| formula | symmetry | functional | result |
|---|---|---|---|
| Cs4AgAuP2 | C2/m | r2SCAN+rVV10 shifted to the HSE06 gap | RI (long-wavelength limit) 2.60; ε_inf 6.77; n(589 nm) 3.23; static electronic birefringence 0.449; birefringence at 589 nm 1.227; direct absorption edge (α = 1 μm⁻¹) 1.66 eV |
| MgRuB | Cmcm | r²SCAN | real part of the dielectric function at 633 nm 5.9; imaginary permittivity ε″ at 633 nm 8.5 |
| C12H11BrO4 | P-1 | r2SCAN+rVV10 | stiffness matrix element C45 0.3 GPa; stiffness matrix element C46 0.2 GPa; stiffness matrix element C56 -3.1 GPa |
| Sc3Co | Immm | r²SCAN | real part of the dielectric function at 633 nm 2.1; imaginary permittivity ε″ at 633 nm 18 |
| Fr2SnBrCl5 | I4mm | r2SCAN+rVV10 | volume per atom 32.4 Å³ per atom |
| AgSO3F (silver fluorosulfate) | C2/m | r2SCAN+rVV10 | volume per atom 13.6 Å³ per atom |
| ZrTiCoIr | F-43m | r²SCAN | shear modulus G 66.9 GPa; Young's modulus 179 GPa; Poisson's ratio ν 0.34; ρ 10.2 g/cm^3; bulk modulus of elasticity 181 GPa; universal anisotropy factor AU 0.00 |
| Mg4In4Sn | I4/mmm | r²SCAN | shortest Mg–In bond length 3.17 angstrom; shortest Mg–Sn bond length 3.19 angstrom |
| K5(AsO4)F2 | Amm2 | r2SCAN + SOC | valence-band spin splitting 0.00 meV; spin splitting ΔCB 0.00 meV |
| La3GaI3 | I4_132 | r2SCAN+rVV10 | modulus of the gallium nuclear quadrupole coupling e²Qq/h 1.24 MHz; frequency of the uppermost Ga NQR line 0.618 MHz; principal EFG component Vzz at the I site 7.37 ×10²¹ V/m²; asymmetry parameter of the electric field gradient at I 0.02; modulus of the iodine nuclear quadrupole coupling e²Qq/h 123 MHz; frequency of the uppermost I NQR line 36.8 MHz |
| C13H9BF2N2O | Cc | r2SCAN+rVV10 | energy separation between the two highest valence bands 0.02 eV |
| Na3Y2ScS6 | C2/m | r²SCAN | hole effective mass along the a axis 0.68 m₀; m*h,b 0.68 m₀; mh* (⊥ ab plane) 4.0 m₀ |